Simulation summary

When NpSeO5 [P21/m, no. 11] is calculated with TM, the net moment is 0.14 μB per atom.

When a (11-20)-oriented intermetallic Co4Pd2Ni surface [R3m, no. 160] (3.9 Å film) is calculated with DFT (PBEsol), the net moment is 1.30 μB per atom.

We ran HSE06 hybrid DFT on the (100) surface plane of YMnPdSi2 (yttrium manganese palladium silicide) [I-4m2, no. 119] (6.0 Å film) and found that its net moment is 0.91 μB per atom.

When ScRuCo2C (scandium ruthenium cobalt carbide) [P4/mmm, no. 123] is calculated with WC, the net moment is 0.18 μB per atom.

When a thin film exposing the (11-20) face of intermetallic RuAgCu2 (about 8 Å thick) is calculated with DFT-LDA, the net moment is 0.00 μB per atom.

When a (010)-oriented intermetallic Co2Pt6Ni surface [Fmmm, no. 69] (11.2 Å film) is calculated with DFT (PBEsol), the net moment is 0.77 μB per atom.

We ran HSE03 on a thin film exposing the (110) face of intermetallic MgMnAu2 (about 9 Å thick) and found that its net moment is 1.16 μB per atom.

We ran GAM on zircon-type YCrO4 and found that its net moment is 0.17 μB per atom.